With DFT (r2SCAN), we obtain for the (101) surface of Sr3AlHO4 [#140] (top layer half a plane of HO2, then Sr, O, SrAl, O, Sr, HO2 and Sr) a displacement of surface oxygen atoms away from the middle of the slab of -0.45 Å and a displacement of surface hydrogen atoms away from the middle of the slab of -0.10 Å.